Simulation summary

Task: estimate the PET-MAD (a learned potential) result for the Be diffusion step along O-Si⁴⁺-O in a-SiO2 (model A, site 120, θ(Si-O-Si) = 155°, 158°).
Answer: formation energy with respect to the atom in crystalline silicon 0.287 eV and reaction energy of the hop 1.72 eV

Q: What does PET-MAD (a learned potential) give for Si hopping along C(for Si²⁺)-NH(for O)-Si³⁺ at a Si(001)/SiO2 interface, model A (across 18: Si-O-Si 144°)?
A: The formation energy with respect to the atom in crystalline silicon is 3.09 eV and the reaction energy of the hop is -3.23 eV.